First-principles data

gaseous Zr(MeCp)(NEtMe)3
functional: PBE0-D3(BJ)
closest Zr-C separation between the central atom and its ligands: 2.532 Å
longest Zr-C bond length, centre to ligand: 2.563 Å
closest Zr-N separation between the central atom and its ligands: 2.050 Å
longest Zr-N bond length, centre to ligand: 2.079 Å
IAO charge on the central Zr: 1.35 e
atoms-in-molecules (AIM) charge of the central Zr atom: 2.32 e

gaseous Zr(MeCp)Et3
functional: PBE0-D3(BJ)
closest Zr-C separation between the central atom and its ligands: 2.222 Å
longest Zr-C bond length, centre to ligand: 2.518 Å
IAO charge on the central Zr: 1.32 e
atoms-in-molecules (AIM) charge of the central Zr atom: 2.11 e

gaseous Zr(MeCp)Me, name: methyl(methylcyclopentadienyl)zirconium
functional: ωB97X-D3(BJ)
min. Zr-C distance (centre to ligand): 2.275 Å
max. central atom-ligand distance d(Zr-C): 2.560 Å
C-Zr-MeCp angle: 170 degrees

gaseous ZrEtCl2⁻, singlet, rearranged, anion of: dichloro(ethyl)zirconium
functional: ωB97X-D3(BJ)
remark: a ground state's spin is unsure
shortest Zr–C distance: 2.234 Å
shortest Zr–Cl distance: 2.420 Å